| Compound | Space group | Theory | Remark | Result |
|---|---|---|---|---|
| CaIrAs | Cmcm | r²SCAN | - | magnetic moment 0.0 μ_B/atom |
| CaBeAs2 | Imm2 | r²SCAN | - | D_calc 4.31 g/cm3; formation energy ΔEcp relative to the most competing phases 19 meV/atom; energy of cohesion 3.69 eV per atom |
| Ti3Pd | Pm-3n | r²SCAN | - | formation energy from the elements -0.3 eV per atom |
| Nd4O4Se3 | Amm2 | r2SCAN+rVV10 | 4f moments left out | magnetic moment 0.0 μ_B/atom |
| SrRh3B2 | P6/mmm | r²SCAN | - | magnetic moment 0.0 μ_B/atom |
| NbVCo2Si2 | Pmn2_1 | GGA-PBEsol | - | D_calc 7.11 g/cm3; electronic density of states at the Fermi level N(EF) 0.36 per eV per atom |
| zinc-blende aluminum arsenide | - | HSE | - | magnetic moment 0.0 μ_B/atom |
| BaFe2O4 (barium monoferrite) | P6_322 | r2SCAN+rVV10 | - | calculated lowest direct bandgap 2.79 eV |